PBEsol+DMFT gives intermetallic NbW₇ (P4/mmm, No. 123) (pressurized to 16 GPa) a largest lasting moment of a d shell in the paramagnet of 0.000 μB, a largest instantaneous moment of a d shell of 1.689 μB and a mass enhancement of the quasiparticles of 1.009.
r2SCANh gives InAlPSb (Pmc21) a calculated band gap of 1.26 eV.